Computed values

At the GGA-PBEsol level, the (100) tetragonal Co1 Fe1 Ni1 surface [I4mm] (4.9 Å film) shows a magnetization M of 1.69 μ_B/atom.

At the PBE+D3(BJ) level, a sheet of 2H-vanadium disulfide (2 layers) shows a magnetization M of 0.30 μ_B/atom.